| compound | system | functional | remark | result |
|---|---|---|---|---|
| a-InGaO (In:Ga = 1:1) | Ga atom (bonded to 4 O at 1.80 to 1.92 Å), non-defective cell, melt-quench realization 6 | r2SCAN meta-GGA | such values missed their lab check; a learned potential made the glass; the sign means little, as η is near 1 | C_Q (e²qQ/h) of ⁷¹Ga -26.1 MHz; electric field gradient asymmetry parameter 0.93 |
| amorphous Ga-Zn oxide (Ga:Zn = 2:1) | Ga atom (bonded to 5 O at 1.85 to 2.24 Å), defect-free, quenched sample 6 | r2SCAN meta-GGA | such values missed their lab check; a learned potential made the glass | C_Q (e²qQ/h) of ⁷¹Ga -14.7 MHz; electric field gradient asymmetry parameter 0.48 |
| a-InGaO (In:Ga = 2:1) | Ga atom (bonded to 4 O; 3.86 Å from the defect) at an O vacancy (charge 0; the missing O was bonded to 2 In and 2 Ga; nearest metals In at 1.8 Å, Ga at 1.8 Å, In at 2.1 Å, Ga at 2.3 Å and Ga at 3.7 Å) | r2SCAN meta-GGA | such values missed their lab check; a learned potential made the glass | C_Q (e²qQ/h) of ⁷¹Ga 15.8 MHz; electric field gradient asymmetry parameter 0.16 |
| amorphous Ga-Zn oxide (Ga:Zn = 1:1) | Ga atom (bonded to 4 O; 3.79 Å from the defect) at an O vacancy holding two H (charge 0; as two H on metals; the missing O was bonded to 2 Ga and 1 Zn; nearest metals Ga at 1.8 Å, Ga at 2.1 Å, Zn at 2.1 Å, Ga at 3.5 Å and Zn at 3.7 Å) | LAK on r2SCAN geometries | such values missed their lab check; a learned potential made the glass | C_Q (e²qQ/h) of ⁷¹Ga 21.4 MHz |